Simulation summary

| Crystal | Space group | System | Functional | Remark | Result |
|---|---|---|---|---|---|
| IrSbP | P21/c | (010) surface, 12.3 Å film | DFT (r2SCAN) | - | ionization energy 5.04 eV |
| CuAl2O4 | I41/amd | Au_Cu center, 1/4 substitution | DFT-PBEsol | - | a 5.770 Å; unit cell dimension c 8.184 Å; average bond length at the dopant site (4 nearest neighbors) 2.096 Å; relative variation of the volume per atom 3.139 % |
| YSc2RhAl3Si2 | Amm2 | neutral Al_Y center, 36 atoms per supercell, pure elements as reference | DFT (r2SCAN) | - | E_form 2.47 eV |
| Nb5Pt4Cu | P4/mmm | - | hybrid DFT (HSE06) | doubtful | density of states within about 0.2 eV of the Fermi energy 0.540 states/eV per atom |
| beta-TaNO(110) surface | - | thickness t = 7.0 Å | DFT (r2SCAN) | - | ionization energy 5.59 eV |
| RuRh2 | P-3m1 | neutral H_i center, 27-atom supercell, Ru-rich conditions | hybrid DFT (HSE06) | doubtful: it includes the strain energy of another functional's geometry | E_form 0.01 eV |
| Zr6GaBi2 | P-62m | - | optPBE-vdW | doubtful: it includes the strain energy of another functional's geometry | formation enthalpy -0.42 eV/atom |
| PdCu5Zn6 | Cmmm | - | SG4 | doubtful: it includes the strain energy of another functional's geometry | formation enthalpy -0.17 eV/atom |
| Mg3AuAg2 | P-3m1 | neutral v_Ag center (site 1 of 3), 36 atoms per supercell, pure elements as reference | DFT (r2SCAN) | - | E_form 0.31 eV |
| MoInO4 | I41md | - | hybrid DFT (HSE06) | doubtful | calculated band gap Eg 0.75 eV |
| CaScSe2(11-20) surface | R-3m | thickness t = 3.9 Å | DFT (r2SCAN) | - | vacuum work function 2.57 eV |
| Nb2RuPd5 | Pbam | neutral N_i center, 32 atoms per supercell, pure elements as reference | MACE-MPA-0 (machine-learned potential) | - | E_form 0.25 eV |